{"formula": "Mn3Ru4Ga intermetallic", "sg": "Pmmm, orthorhombic", "xc": "r2SCAN meta-GGA", "field gradient Vzz (Ga) [×10²¹ V/m²]": -2.32, "field gradient's asymmetry (Ga)": 0.90, "quadrupole coupling size (Ga) [MHz]": 9.57, "highest NQR line (Ga) [MHz]": 5.39}
{"formula": "Pd5Au2Sn intermetallic", "sg": "I4/mmm, tetragonal", "xc": "r2SCAN meta-GGA", "interband ε2 (0.5 eV)": 100, "interband ε2 (0.75 eV)": 97, "interband ε2 (1 eV)": 67, "interband ε2 (1.25 eV)": 39, "interband ε2 (1.5 eV)": 31, "interband ε2 (2 eV)": 19}